Calculated properties

trigonal PdRhBa6 in P-31c, no. 163 by r²SCAN -> field gradient Vzz (Ba) -7.08 ×10²¹ V/m², field gradient's asymmetry (Ba) 0.33, quadrupole coupling size (Ba) 40.4 MHz, highest NQR line (Ba) 20.6 MHz, field gradient Vzz (Pd) -0.32 ×10²¹ V/m², field gradient's asymmetry (Pd) 0.00
MgPt3(SO4)6 in R3, at 300 K by r²SCAN -> lattice thermal conductivity (a) 1.3 W/(m K), lattice thermal conductivity (b) 1.3 W/(m K), lattice thermal conductivity (c) 1.1 W/(m K)
tetragonal Al8Mn4Sc in I4/mmm, no. 139 by r2SCAN + spin-orbit coupling -> orbital moments (spins along c, Mn) 0.020 μB, orbital moments (spins along a, Mn) 0.015 μB
monoclinic Bi4SeS5 in C2/m, no. 12, valence-band holes by r2SCAN + spin-orbit coupling (remark: The undoped crystal's own electrons and holes change the coefficient by 10 μV/K or more up to 10¹⁸ per cm³ at 300 K, up to 10²⁰ at 600 K and up to 10²⁰ at 900 K, and the second set's often at heavier doping and lower temperature too. Those values, of which some even have their sign reversed, hang on the gap, and on giving electrons and holes the same relaxation time. r2SCAN usually makes a gap too narrow. HSE06 gives these bands a gap of 0.44 eV) -> Seebeck coefficient at 900 K (doping 1e+20 per cm³) 30 μV/K
Cs2AuTaSe4 in Fddd by r2SCAN+rVV10 -> quadrupole coupling size (Au) 181 MHz, highest NQR line (Au) 90.9 MHz
Na2PdP2O7 in C2/c, Pd on Na's site by r2SCAN with HSE06 band edges (remark: further charges may be stable) -> unpaired electrons (charge +1) 2, unpaired electrons (charge -1) 2
cubic Pt4YSr in F-43m, no. 216 by r²SCAN -> field gradient Vzz (Pt) -24.0 ×10²¹ V/m², field gradient's asymmetry (Pt) 0.00
Sr2NF in Fd-3m, N on F's site, in the growth that favours it most by r2SCAN with HSE06 band edges (remark: further charges may be stable) -> formation energy with Fermi level in mid gap 1.24 eV
tetragonal Pt3Mn2Mg in P4/mmm, no. 123 by r2SCAN + spin-orbit coupling -> orbital moments (spins along c, Mn) 0.027 μB, orbital moments (spins along a, Mn) 0.017 μB
orthorhombic PtAgAsS2 in Cmc21, no. 36 by HSE06 + spin-orbit coupling -> undoped conductivity over relaxation time (a, 300 K) 3.8e-06 ×10¹⁸ per Ω m s, undoped conductivity over relaxation time (b, 300 K) 2e-06 ×10¹⁸ per Ω m s
In0.25Al0.625Ga0.125N/InxGa1−xN (x = 0.0625) grown on GaN(0001) by HSE06 + spin-orbit coupling (remark: the electron barrier from the first layer into the second missed its lab check) -> electron barrier from the first layer into the second -0.109 eV
monoclinic NbLaCa2O6 in Pc, no. 7, Cr_Nb, at the allowed chemical potentials that minimize its formation energy by r2SCAN with HSE06 band edges -> formation energy with Fermi level at valence band top (charge +1) -0.24 eV, formation energy with Fermi level at valence band top (charge 0) 1.23 eV, formation energy with Fermi level at valence band top (charge -1) 3.23 eV, formation energy with Fermi level at valence band top (charge -2) 6.05 eV
tetragonal Cd4MgTe5 in I-4m2, no. 119 by r2SCAN + spin-orbit coupling -> undoped Seebeck coefficient (600 K) -742 μV/K
triclinic FeLi4N2 in P-1, no. 2 by r2SCAN shifted to the HSE06 gap -> refractive index at 589 nm (at 7° from c) 2.46, refractive index at 589 nm (at 10° from b) 2.92, refractive index at 589 nm (nearly perpendicular to the bc plane) 3.60
rhombohedral Rb6OBr3 in R-3c, no. 167 by r2SCAN+rVV10 -> calculated least direct gap 0.81 eV
tetragonal PtNi2Co in P4/mmm, no. 123 by r²SCAN -> field gradient Vzz (Pt) -1.61 ×10²¹ V/m², field gradient's asymmetry (Pt) 0.00